First-principles data

| compound | symmetry | method | volume [Å³/atom] |
|---|---|---|---|
| Th2RuI2 | P-3m1 | rev-vdW-DF2 | 32.9 |
| SrSc2Te4 | P2/m | r2SCAN+rVV10 | 33.2 |
| LaIrB | P21/c | PBE | 19.4 |
| Mg3Ti2B10 | P6/mmm | r2SCAN | 9.1 |
| SnPt₃P | P4mm | PBEsol | 17.8 |
| PdPtBe | P4/mmm | r2SCAN | 12.5 |
| CrAlLi₆O₄F₄ | P2/m | r2SCAN+U | 8.2 |
| Nb₂BAs | P6₃/mmc | r2SCAN | 14.9 |
| CaSnN2 | I-42d | HSE06 | 15.8 |
| WTiC₂ | P6₃/mmc | PBEsol | 9.9 |
| Nb₂BaKN₄ | P2₁/m | r2SCAN | 16.9 |
| Ac₇Na₃Cs₄O₁₄ | P3m1 | r2SCAN | 21.4 |
| AuCuS | Cmcm | r2SCAN | 18.6 |
| Co₂MgP₂ | I4/mmm | r2SCAN | 12.7 |
| RuNb₂ | P3̄m1 | r2SCAN | 16.4 |
| MoV₄O₁₃ | Pm | r2SCAN | 13.0 |